First-principles data

GeO$_2$ on (110) germanium, model's 74 Ge atoms bonded to four Ge in the Ge in a stack / PBEsol on HSE06 geometries (remark: atoms' shifts narrowly missed their lab check; one small model of the interface) / mean initial-state Ge 2p binding-energy shift (relative to the mean line inside the Ge): -0.01 eV / lowest initial-state Ge 2p binding-energy shift (relative to the mean line inside the Ge): -0.13 eV / highest initial-state Ge 2p binding-energy shift (relative to the mean line inside the Ge): 0.08 eV